{"compound": "ZnTeO4", "space_group": "P2/c", "system": "at 4 GPa", "method": "PBEsol", "cell volume per atom [Å³ per atom]": 11}
{"compound": "Cs2SeI4", "space_group": "I4/mmm", "system": "-1.5% biaxial strain in the (001) plane", "method": "DD-RSH-CAM", "computed smallest valence-to-conduction band gap at the same k-point [eV]": 3.578}